Calculated properties

- trigonal Cd2Mg3O6Zn [P3m1]: PBEsol (remark: without LO-TO splitting) highest zone-center phonon 620 cm-1
- rhombohedral BeCd3STe3 [R3m]: PET-OMAD-S (machine-learned potential) (remark: without LO-TO splitting) highest zone-center phonon 475 cm-1
- Zn5HgSSe5 [R3]: Stillinger-Weber (force field) (remark: without LO-TO splitting) highest zone-center phonon 415 cm-1
- tetragonal AsPdRh [P4/nmm]: SevenNet-l3i5 (machine-learned potential) (remark: without LO-TO splitting) highest zone-center phonon 257 cm-1
- hexagonal AsBiK4Na2 [P-6m2]: r2SCAN (remark: without LO-TO splitting) highest zone-center phonon 167 cm-1
- tetragonal Si3Sn5 [P-4m2]: PBEsol (remark: without LO-TO splitting) highest zone-center phonon 381 cm-1
- monoclinic Fe7TiZr [Cm]: MACE-MPA-0 (machine-learned potential) (remark: without LO-TO splitting) highest zone-center phonon 311 cm-1
- triclinic C6H3F5O3Se [P-1], under an applied pressure of 0.5 GPa: MACE-MPA-0+D3(BJ) (machine-learned potential) (remark: without LO-TO splitting) highest zone-center phonon 3128 cm-1
- orthorhombic Co5Ni3 [Cmmm]: PET-OMat-S (machine-learned potential) (remark: without LO-TO splitting) highest zone-center phonon 257 cm-1
- hexagonal Cu2TeY2 [P-6m2]: PET-OMat-S (machine-learned potential) (remark: without LO-TO splitting) highest zone-center phonon 226 cm-1
- TaRhAl5 [P4/mmm]: PBEsol (remark: without LO-TO splitting) highest zone-center phonon 364 cm-1
- hexagonal Mn3Ta2V [P6_3/mmc]: MACE-MPA-0 (machine-learned potential) (remark: without LO-TO splitting) highest zone-center phonon 275 cm-1
- tetragonal Cs2HI [P4/mbm], +1% equibiaxial strain in (001): r2SCAN (remark: without LO-TO splitting) highest zone-center phonon 603 cm-1
- hexagonal BaNi2Pd3 [P6/mmm]: PET-OMat-S (machine-learned potential) (remark: without LO-TO splitting) highest zone-center phonon 233 cm-1
- Ga4Al3As7 [C2], C2 order with 62% unlike pairs: GFN1-xTB (tight binding) (remark: without LO-TO splitting) highest zone-center phonon 333 cm-1
- tetragonal AlInNi2 [P4/mmm]: PBEsol (remark: without LO-TO splitting) highest zone-center phonon 313 cm-1
- C2H10N2O5 [P21212]: HSE06+D3(BJ) (remark: without LO-TO splitting) highest zone-center phonon 3448 cm-1
- trigonal AlCs2I6Na [P-3m1]: PET-OMat-S (machine-learned potential) (remark: without LO-TO splitting) highest zone-center phonon 244 cm-1
- L12 AgCu3 [Pm-3m]: PBEsol (remark: without LO-TO splitting) highest zone-center phonon 231 cm-1
- CuSn6Sb2 [P-62m]: PET-OMat-S (machine-learned potential) (remark: without LO-TO splitting) highest zone-center phonon 142 cm-1
- tetragonal Au2CdSe4Si [I-42m]: SevenNet-0 (machine-learned potential) (remark: without LO-TO splitting) highest zone-center phonon 360 cm-1
- orthorhombic HgO, +1.5% [100] uniaxial strain: PET-OMat-S+D3(BJ) (machine-learned potential) (remark: without LO-TO splitting) highest zone-center phonon 561 cm-1
- tetragonal GeN4SiSn2 [I-4]: PET-OMAD-S (machine-learned potential) (remark: without LO-TO splitting) highest zone-center phonon 855 cm-1
- trigonal O2Pu2S [P-3m1], +1.6% [0001] uniaxial strain: r2SCAN (remark: without LO-TO splitting) highest zone-center phonon 400 cm-1